First-principles data

According to transition-state theory on PBEsol with r2SCAN+rVV10's prefactor, a single Mn adatom on Pt(100) (remark: the same calculation in r2SCAN+rVV10 missed its lab check on barriers) has a hopping rate per path in the easiest direction at 25 °C of 0.00016 s⁻¹, a hopping rate per path in the easiest direction at 100 °C of 0.32 s⁻¹, a hopping rate per path in the easiest direction at 250 °C of 1800 s⁻¹ and a hopping rate per path in the easiest direction at 400 °C of 220000 s⁻¹.